First-principles data

+0.5%-strained HO–Si(O)(O)–O–Si–Br dimer structure by r2SCAN ΔSCF with a full core hole -> O 1s binding energy shift 0.60 eV, Si 2p core-level shift of the right atom 1.66 eV
Al<sub>3</sub>BO<sub>6</sub> (Pmn2<sub>1</sub>) by r2SCAN meta-GGA -> ρ 3.73 g cm⁻³, energy above the lowest-energy combination of other phases 62 meV atom⁻¹, cohesive energy (E<sub>coh</sub>) 6.48 eV per atom